DFT results

| compound | system | theory | remark | defect transition level (+2/0) above EV of SnO [eV] |
|---|---|---|---|---|
| near-interfacial O vacancy in the am-Al2O3/SnO(001) heterostructure | 6.1 Å into the amorphous Al2O3 from interface 2, at a site bonded to 3 Al | HISS | one site in one model; one charge is only metastable; not converged with the cell's size; a lower structure may be missing; the same calculation in HSE06 missed its lab check | 0.80 |